Simulation summary

PET-OMat-S (machine-learned potential) gives the (100) surface plane of tetragonal MgCd$_4$Se$_5$ (I$\bar{4}$) (14.4 Å film) a surface energy of 0.54 J/m2.
r2SCAN meta-GGA predicts that substitutional Sb on the Se site (Sb$_{\mathrm{Se}}$) (next to 3 Cu and 1 Si) in orthorhombic Cu$_2$SiSe$_3$ (Imm2) (1 in 15) has a lattice parameter a of 3.876 Å, a lattice parameter b of 11.66 Å, a c-axis length of 5.589 Å, an average bond length at the dopant site (4 nearest neighbors) of 2.486 Å and a relative change in mean atomic volume of 1.595 %.
HSE06 hybrid DFT predicts that the (100) surface plane of orthorhombic AgSbS (Pnma) (18.5 Å film) has a surface energy of 0.20 J/m2.
PET-OMat-S (machine-learned potential) predicts that Ba2AuAs (Fm-3m) has a polycrystalline shear modulus in the Voigt-Reuss-Hill approximation of 17.89 GPa, a VRH-averaged elastic modulus E of 45.71 GPa, a Voigt-Reuss-Hill Poisson ratio ν$_{VRH}$ of 0.277, a speed of sound (longitudinal, polycrystalline) of 2.896 km/s, a shear sound speed (polycrystalline) of 1.608 km/s and an elastic Debye temperature θ$_D$ of 166.6 K.
r2SCAN meta-GGA gives the (100) surface of AgCu2Al2 (P4/mbm) (10.7 Å film) a surface energy of 1.18 J/m2.
HSE06 hybrid DFT gives substitutional As on the P site (As$_{\mathrm{P}}$) in orthorhombic ZrP$_2$O$_7$ (Pnnm) (1 in 8) a theoretical largest gap near E$_F$ of 6.161 eV and a theoretical ε(lowest unoccupied) − ε(highest occupied) of 6.161 eV.
r2SCAN meta-GGA predicts that the (001) surface plane of orthorhombic ZrRh$_8$Sb$_2$ (Immm) (6.1 Å film) has a surface energy of 1.79 J/m2.
r2SCAN meta-GGA gives Zn6SiGe2O12 (P1) an effective mass of electrons of 0.33 mₑ.
DFT (PBEsol) gives monoclinic Bi$_3$Sb$_3$Te$_8$ (C2/m) a volume of 33.5 A^3/atom.
DFT (PBEsol) predicts that substitutional Si on the Sn site (Si$_{\mathrm{Sn}}$) in hexagonal La$_5$Sn$_3$O (P6$_3$/mcm) (1 in 12) has a density of states within about 0.4 eV of the Fermi energy of 0.705 states/eV per atom.
HSEsol gives the (11$\bar{2}$0) surface plane of hexagonal La$_2$AuZnSi$_2$ (P$\bar{6}$m2) (4.3 Å film) an E$_{vac}$ − E$_F$ of 3.32 eV.
DFT (PBEsol) predicts that Be2Re (P63/mmc) has a volume of 9.7 A^3/atom.
HSEsol gives a freestanding sheet of monoclinic HfSnPtSe$_6$ (Cm) (2 layers) (remark: doubtful) an E$_{vac}$ − E$_{CBM}$ of 4.67 eV.
DFT (PBEsol) predicts that a neutral Ru monovacancy (V$_{\mathrm{Ru}}$) in tetragonal Zr$_2$RuGa$_8$ (P4/mmm) (44-atom cell, from the pure elements) has a ΔE$_f$ of 1.23 eV.
PET-OMat-S (machine-learned potential) predicts that a neutral native O interstitial (O$_{\mathrm{i}}$) in cubic ZnO (Pm$\bar{3}$n) (24-atom cell, Zn-rich) has a ΔE$_f$ of 4.07 eV.
DFT-LDA gives substitutional As on the N site (As$_{\mathrm{N}}$) (next to 3 In, 2 Sc and 1 Y) in orthorhombic Y$_2$ScInN$_4$ (Pmm2) (1 in 16) (remark: doubtful: it includes the strain energy of another functional's geometry) a substitution energy of 2.98 eV.